First-principles data

Within HSE06 on r2SCAN geometries, an In atom (bonded to 5 O; 3.00 Å from the defect) at interstitial H (charge -1; as a hydroxyl; nearest metals Zn at 2.6 Å, Zn at 2.6 Å, In at 2.6 Å, In at 2.8 Å and In at 2.8 Å) in amorphous In-Ga-Zn-O (In:Ga:Zn = 2:1:3) (remark: such values missed their lab check, which had only other elements; a learned potential made the glass; it may ionize in a larger cell; metals trap two of the electrons, and in HSE06 such forms are almost never as stable as charge +1; includes a lasting rearrangement of the glass; the sign means little, as η is near 1) is found to have a C_Q (e²qQ/h) of ¹¹⁵In of 312 MHz.
An In atom (bonded to 5 O at 2.05 to 2.18 Å) in amorphous In-Zn oxide (In:Zn = 2:1) (defect-free, quenched sample 4) was studied in r2SCAN with semicore states (remark: such values missed their lab check, which had only other elements; a learned potential made the glass), where its C_Q (e²qQ/h) of ¹¹⁵In equals -150 MHz.
Within r²SCAN, an In atom (bonded to 5 O; to 6 O without the defect; 2.30 Å from the defect) at an O vacancy (charge +2; the missing O was bonded to 2 In and 1 Zn; nearest metals In at 2.3 Å, Zn at 2.4 Å, In at 2.6 Å, Zn at 2.9 Å and In at 3.1 Å) in amorphous In-Ga-Zn-O (In:Ga:Zn = 4:1:1) (remark: such values missed their lab check, which had only other elements; a learned potential made the glass; the sign means little, as η is near 1) is found to have a C_Q (e²qQ/h) of ¹¹⁵In of 385 MHz and a quadrupole asymmetry parameter η of 0.95.
An In atom (bonded to 5 O; to 6 O without the defect; 2.59 Å from the defect) at an O vacancy (charge 0; the missing O was bonded to 3 In and 1 Ga; nearest metals Ga at 1.6 Å, In at 2.1 Å, In at 2.6 Å, In at 2.6 Å and Ga at 3.6 Å) in amorphous indium gallium oxide with an atomic In:Ga ratio of 1:1 was studied in HSE06 on r2SCAN geometries (remark: such values missed their lab check, which had only other elements; a learned potential made the glass), where its C_Q (e²qQ/h) of ¹¹⁵In equals 209 MHz.
Within r2SCAN with semicore states, an In atom (bonded to 6 O at 2.14 to 2.42 Å) in amorphous indium gallium oxide with an atomic In:Ga ratio of 1:2 (defect-free, melt-quenched sample 8) (remark: such values missed their lab check, which had only other elements; a learned potential made the glass; the sign means little, as η is near 1) is found to have a C_Q (e²qQ/h) of ¹¹⁵In of -180 MHz.
Within HSE06 on r2SCAN geometries, an In atom (bonded to 5 O; 3.82 Å from the defect) at interstitial H (charge +1; as a hydroxyl; nearest metals Zn at 2.5 Å, In at 2.6 Å, In at 2.7 Å, In at 2.9 Å and In at 3.1 Å) in amorphous In-Zn oxide (In:Zn = 5:1) (remark: such values missed their lab check, which had only other elements; a learned potential made the glass) is found to have a C_Q (e²qQ/h) of ¹¹⁵In of 168 MHz.
Within HSE06 on r2SCAN geometries, an In atom (bonded to 5 O; 3.12 Å from the defect) at interstitial H (charge -1; as a hydroxyl; nearest metals Zn at 2.5 Å, Zn at 2.5 Å, In at 2.7 Å, In at 2.9 Å and Zn at 3.0 Å) in amorphous indium zinc oxide with an atomic In:Zn ratio of 1:2 (remark: such values missed their lab check, which had only other elements; a learned potential made the glass; it may ionize in a larger cell; metals trap two of the electrons, and in HSE06 such forms are almost never as stable as charge +1; includes a lasting rearrangement of the glass) is found to have a C_Q (e²qQ/h) of ¹¹⁵In of -118 MHz.
Within LAK on r2SCAN geometries, an In atom (bonded to 6 O; 3.94 Å from the defect) at interstitial H (charge -1; as H on metal; nearest metals In at 1.8 Å, In at 2.7 Å, Zn at 2.9 Å, In at 2.9 Å and Zn at 3.5 Å) in amorphous indium zinc oxide with an atomic In:Zn ratio of 1:1 (remark: such values missed their lab check, which had only other elements; a learned potential made the glass; the structure isn't a minimum in HSE06; usually not the lowest form at this charge) is found to have a C_Q (e²qQ/h) of ¹¹⁵In of -401 MHz.
An In atom (bonded to 4 O; to 5 O without the defect; 2.44 Å from the defect) at an O vacancy holding one H (charge +1; as H on metal; the missing O was bonded to 2 In and 2 Ga; nearest metals Ga at 1.9 Å, Ga at 2.2 Å, In at 2.4 Å, In at 2.4 Å and Zn at 3.5 Å) in amorphous In-Ga-Zn-O (In:Ga:Zn = 2:3:1) was studied in r²SCAN (remark: such values missed their lab check, which had only other elements; a learned potential made the glass), where its C_Q (e²qQ/h) of ¹¹⁵In equals 405 MHz and its quadrupole asymmetry parameter η equals 0.53.
An In atom (bonded to 5 O; 3.13 Å from the defect) at interstitial H (charge -1; as H on metal; nearest metals In at 1.8 Å, In at 2.0 Å, In at 2.9 Å, In at 3.1 Å and In at 3.1 Å) in In2O3 (amorphous) was studied in LAK on r2SCAN geometries (remark: such values missed their lab check, which had only other elements; a learned potential made the glass; usually not the lowest form at this charge; includes a lasting rearrangement of the glass), where its C_Q (e²qQ/h) of ¹¹⁵In equals 192 MHz.
An In atom (bonded to 6 O; 3.11 Å from the defect) at interstitial H (charge -1; as a hydroxyl; nearest metals Ga at 2.4 Å, In at 2.5 Å, In at 2.6 Å, Ga at 2.9 Å and In at 3.1 Å) in amorphous In-Ga-Zn oxide (In:Ga:Zn = 3:1:1) was studied in r²SCAN (remark: such values missed their lab check, which had only other elements; a learned potential made the glass; it may ionize in a larger cell; metals trap two of the electrons, and in HSE06 such forms are almost never as stable as charge +1; includes a lasting rearrangement of the glass), where its C_Q (e²qQ/h) of ¹¹⁵In equals 109 MHz and its quadrupole asymmetry parameter η equals 0.39.
An In atom (bonded to 5 O; to 6 O without the defect; 2.00 Å from the defect) at an O vacancy (charge +2; the missing O was bonded to 3 In and 1 Zn; nearest metals In at 2.0 Å, Zn at 2.2 Å, In at 2.2 Å, In at 2.9 Å and Zn at 3.1 Å) in amorphous In-Ga-Zn-O (In:Ga:Zn = 10:1:1) was studied in HSE06 on r2SCAN geometries (remark: such values missed their lab check, which had only other elements; a learned potential made the glass; includes a lasting rearrangement of the glass; the sign means little, as η is near 1), where its C_Q (e²qQ/h) of ¹¹⁵In equals 332 MHz.
Within r2SCAN with semicore states, an In atom (bonded to 6 O at 2.10 to 2.25 Å) in amorphous In-Ga-Zn-O (In:Ga:Zn = 1:4:1) (defect-free, melt-quenched sample 4) (remark: such values missed their lab check, which had only other elements; a learned potential made the glass) is found to have a C_Q (e²qQ/h) of ¹¹⁵In of -68 MHz.
An In atom (bonded to 6 O; 2.75 Å from the defect) at an O vacancy holding two H (charge +2; as one H on metal and a hydroxyl; the missing O was bonded to 1 In and 2 Zn; nearest metals Zn at 1.9 Å, Zn at 2.0 Å, In at 2.1 Å, In at 3.3 Å and Ga at 3.4 Å) in amorphous In-Ga-Zn-O (In:Ga:Zn = 3:1:2) was studied in r²SCAN (remark: such values missed their lab check, which had only other elements; a learned potential made the glass), where its C_Q (e²qQ/h) of ¹¹⁵In equals 370 MHz and its quadrupole asymmetry parameter η equals 0.39.
An In atom (with a share of the trapped electrons; neighbours O at 2.13, 2.19, 2.20, 2.27 and 2.37 Å; nearest metal In at 2.87 Å; 1.84 Å from the defect) at an O vacancy with one H 2.6 Å away (charge -1; as H on metal; the missing O was bonded to 3 In; the metals nearest to the vacant site are In at 1.7 Å, In at 1.8 Å, In at 2.3 Å, In at 3.1 Å and Ga at 3.4 Å) in amorphous In-Ga-Zn-O (In:Ga:Zn = 2:1:1) was studied in r²SCAN (remark: such values missed their lab check, which had only other elements; a learned potential made the glass; it may ionize in a larger cell; metals trap two of the electrons, and in HSE06 such forms are almost never as stable as charge +1), where its C_Q (e²qQ/h) of ¹¹⁵In equals -231 MHz and its quadrupole asymmetry parameter η equals 0.73.
An In atom (bonded to 6 O at 2.10 to 2.34 Å) in amorphous In-Ga-Zn oxide (In:Ga:Zn = 3:2:1) (defect-free, quenched sample 5) was studied in r2SCAN with semicore states (remark: such values missed their lab check, which had only other elements; a learned potential made the glass), where its C_Q (e²qQ/h) of ¹¹⁵In equals 219 MHz.
An In atom (bonded to 6 O; 3.09 Å from the defect) at interstitial H (charge +1; as a hydroxyl; nearest metals Ga at 2.4 Å, In at 2.6 Å, In at 2.7 Å, In at 2.9 Å and In at 3.1 Å) in amorphous indium gallium oxide with an atomic In:Ga ratio of 3:1 was studied in HSE06 on r2SCAN geometries (remark: such values missed their lab check, which had only other elements; a learned potential made the glass), where its C_Q (e²qQ/h) of ¹¹⁵In equals -172 MHz.
Within r²SCAN, an In atom (bonded to 6 O; 3.81 Å from the defect) at interstitial H (charge -1; as a hydroxyl; nearest metals Zn at 2.6 Å, Zn at 2.7 Å, In at 2.7 Å, Ga at 3.0 Å and Zn at 3.2 Å) in amorphous In-Ga-Zn oxide (In:Ga:Zn = 2:1:2) (remark: such values missed their lab check, which had only other elements; a learned potential made the glass; it may ionize in a larger cell; metals trap two of the electrons, and in HSE06 such forms are almost never as stable as charge +1; includes a lasting rearrangement of the glass; the sign means little, as η is near 1) is found to have a C_Q (e²qQ/h) of ¹¹⁵In of 224 MHz and a quadrupole asymmetry parameter η of 0.92.
An In atom (bonded to 6 O; 2.61 Å from the defect) at interstitial H (charge -1; as a hydroxyl; nearest metals Zn at 2.5 Å, In at 2.6 Å, In at 2.7 Å, In at 2.7 Å and In at 2.7 Å) in a-InGaZnO4 (cooling rate 3 K/ps) was studied in r²SCAN (remark: such values missed their lab check, which had only other elements; a learned potential made the glass; metals trap two of the electrons, and in HSE06 such forms are almost never as stable as charge +1; includes a lasting rearrangement of the glass; the sign means little, as η is near 1), where its C_Q (e²qQ/h) of ¹¹⁵In equals -160 MHz and its quadrupole asymmetry parameter η equals 0.91.
An In atom (bonded to 6 O at 2.07 to 2.32 Å) in amorphous In-Ga-Zn oxide (In:Ga:Zn = 5:1:6) (defect-free, quenched sample 5) was studied in LAK on r2SCAN geometries (remark: such values missed their lab check, which had only other elements; a learned potential made the glass), where its C_Q (e²qQ/h) of ¹¹⁵In equals 184 MHz.
An In atom (bonded to 6 O; 3.85 Å from the defect) at an O vacancy holding one H (charge +1; as H on metal; the missing O was bonded to 2 In and 2 Ga; nearest metals Ga at 2.0 Å, In at 2.0 Å, In at 2.2 Å, Ga at 2.5 Å and Ga at 3.7 Å) in amorphous indium gallium oxide with an atomic In:Ga ratio of 2:1 was studied in LAK on r2SCAN geometries (remark: such values missed their lab check, which had only other elements; a learned potential made the glass), where its C_Q (e²qQ/h) of ¹¹⁵In equals -154 MHz.
An In atom (bonded to 5 O; to 6 O without the defect; 2.34 Å from the defect) at an O vacancy (charge 0; the missing O was bonded to 2 In and 2 Zn; nearest metals Zn at 1.6 Å, Zn at 1.7 Å, In at 2.0 Å, In at 2.3 Å and Ga at 3.3 Å) in amorphous In-Ga-Zn-O (In:Ga:Zn = 5:1:3) was studied in LAK on r2SCAN geometries (remark: such values missed their lab check, which had only other elements; a learned potential made the glass; the structure isn't a minimum in HSE06), where its C_Q (e²qQ/h) of ¹¹⁵In equals -159 MHz.